First-principles data

Task: estimate the HSE06@PBE result for orthorhombic AlGa₂As₂Sb(100) surface (Imm2, orthorhombic) (8.4 Å film).
Answer: CBM depth below vacuum 3.8 eV